PBEsol gives ordered Hf<sub>0.5</sub>Zr<sub>0.5</sub>Mo<sub>2</sub>O<sub>8</sub> (Pm) an electron band mass of 0.88 mₑ. LDA gives vanadyl phosphate (VPO<sub>5</sub>) (P4/nmm) (remark: doubtful: it relaxed to a cell whose proportions differ from the given one's by over 8%) an electron band mass of 1.61 mₑ. LDA gives AlGaMgSe<sub>2</sub>TeS (P1) an electron band mass of 0.21 mₑ. r2SCAN predicts that ordered Mg<sub>0.4</sub>Hg<sub>0.2</sub>Zn<sub>0.4</sub>Te (Imm2) has an electron band mass of 0.14 mₑ. rVV10 gives a 2D sheet of orthorhombic CdSnSCl2 (Cmcm) (1-layer) an electron band mass of 0.64 mₑ. HISS gives ZnSr<sub>2</sub>PAs (P2<sub>1</sub>/m) (remark: doubtful) an electron band mass of 0.18 mₑ. r2SCAN+rVV10 gives Sc2BiSbTe6 (Pm) (remark: doubtful) an electron band mass of 0.86 mₑ. rVV10 predicts that Hf2Zr3Se10 (C2/m) (remark: doubtful: the gap is so narrow that the bands may be inverted) has an electron band mass of 0.49 mₑ. mBEEF predicts that InZn<sub>2</sub>AsN<sub>4</sub> (Pmn2<sub>1</sub>) has an electron band mass of 0.15 mₑ. MS1 predicts that GaOsNbMg (F-43m) has an electron band mass of 0.36 mₑ. TASK gives ordered Cs<sub>0.75</sub>Rb<sub>0.25</sub>MgP (I4mm) an electron band mass of 0.44 mₑ. PBEsol gives Sn<sub>2</sub>Hg<sub>3</sub>RbCsS<sub>8</sub> (P1) an electron band mass of 0.29 mₑ. mBJ predicts that AlZnNO (Pca2<sub>1</sub>) has an electron band mass of 0.36 mₑ. r2SCAN+D3(BJ) predicts that a 2D sheet of Sn<sub>2</sub>ZrS<sub>4</sub>Se<sub>2</sub> (C2/m) (number of layers: 1) has an electron band mass of 0.65 mₑ. r2SCAN+rVV10 predicts that Ta2SnO6 (C2/m) has an electron band mass of 0.95 mₑ. r2SCAN+rVV10 gives SrSe<sub>3</sub> (P-42<sub>1</sub>m) an electron band mass of 0.63 mₑ.